Calculated properties

monoclinic hafnia [P21/c], O monovacancy, on O bonded to 3 Hf at 2.08 Å on average, magnetization 1 μB per cell at charge +1 and 0 μB per cell at charge 0, not the lowest-energy form at charge 0 by HISS + one-dimensional multiphonon theory with HSE06 coupling (remark: other routes probably dominate; such values missed their lab check badly, and real capture can be far faster) → direct MPE electron capture cross section at 300 K (initial charge +1) 1.5e-17 cm²